Computed values

When C11b Cr2Al [I4/mmm] (+1.6% biaxial strain in the (110) plane) is calculated with optB88-vdW, the density of states within about 0.2 eV of the Fermi level is 0.868 states/eV per atom, the mean Fermi velocity is 2.710 10⁵ m/s, the energy relative to the unstrained cell is 6.897 meV/atom and the mean in-plane stress, positive in tension is 5.438 GPa.
When TaTi₃Mo₄ [Pmm2] is calculated with PBEsol, the density of states within about 0.2 eV of the Fermi level is 1.123 states/eV per atom.